DFT results

When C_i at the C-core Lomer edge dislocation in cubic SiC (F-43m, #216) (Burgers vector 1/2⟨110⟩, line along ⟨110⟩, glide plane (001), core structure: 5/7 ring, one defect per 12.3 Å of line) is calculated with dielectric-dependent r²SCAN hybrid on r²SCAN geometries (remark: the same calculation in r2SCAN missed its lab check in Si; may be much too strong, as the cell's other dislocations add to the shear; the crystal between the cell's cores is strongly sheared), the segregation energy to the dislocation for charge state +1, sign chosen so that positive means attraction is 2.82 eV.